Calculated properties

vacant O site with 2 additional F near the a-SiO<sub>2</sub>/a-InGaZnO<sub>4</sub> interface (model #2), in the amorphous SiO<sub>2</sub>, 1.7 Å away from interface 1 / HSE06 (remark: one site in one model; includes a wider rearrangement of the stack; not checked against measurements) / ΔE of the passivation reaction with F<sub>2</sub> molecules as reference, E<sub>F</sub> = midgap of a-InGaZnO<sub>4</sub> (ΔE < 0 exothermic) -8.15 eV / passivation reaction energy (negative if exothermic) from 2 HF, releasing H<sub>2</sub>, Fermi level at mid-gap of amorphous InGaZnO<sub>4</sub> -2.34 eV